1. Sr4Li4Al3Sn (P3m1): SevenNet-l3i5 (machine-learned potential) (remark: doubtful: the cell and its end members may not have kept one structure) energy of mixing ΔE_mix (reference states: SrLiSn and SrLiAl, both in space group P63/mmc) -1.729 meV atom⁻¹
2. Sn3AlLi4Sr4 (P3m1, trigonal): LAK (remark: doubtful: it includes the strain energy of another functional's geometry) energy of mixing ΔE_mix (reference states: SrLiSn and SrLiAl, both in space group P63/mmc) -5.636 meV atom⁻¹